Q: What does LDA give for BaCaN$_4$ [No. 12]?
A: The net magnetic moment μ is 0.00 μ_B/atom.